orthorhombic magnesium orthogermanate (Mg2GeO4) (Imma) was studied in HISS+SOC, where its calculated band gap equals 6.0 eV. When Mg2GeO4 (spinel, Fd-3m) is measured, the optical gap is 5.1 eV (film, spectroscopic ellipsometry).

hexagonal MoW4C5 (P-6m2) was studied in r2SCAN-L, where its calculated band gap equals 0.0 eV.

monoclinic SrSi4O9 (C2) was studied in WC, where its calculated band gap equals 4.8 eV.

Within HSE06 hybrid DFT, cubic BNbO4 (F-43m) is found to have a calculated band gap of 6.1 eV.

MgGa2SiN4 (I-42m) was studied in evGW@r2SCAN, where its calculated band gap equals 4.9 eV.

Within MS-PBEl, CoNiAgIr (Pmm2) (-0.5% uniaxial strain along [010]) is found to have a calculated band gap of 0.0 eV.

Within HSE06 hybrid DFT, tetragonal Pd6NbSb (P4/mmm) is found to have a calculated band gap of 0.0 eV.

Within r2SCANh, rhombohedral aluminium monotelluride (AlTe) (R3m) is found to have a calculated band gap of 1.6 eV.

Within rVV10, rhombohedral Sc2S2Se (R-3m) is found to have a calculated band gap of 1.7 eV.

Within HSE06 hybrid DFT, Zr2MgAl (Cmmm) is found to have a calculated band gap of 0.0 eV.

monoclinic Ca4PI5 (C2/m) was studied in DD-RSH-CAM, where its calculated band gap equals 3.6 eV.

trigonal Ga3In3Y2N8 (P3m1) was studied in DFT-LDA, where its calculated band gap equals 0.6 eV.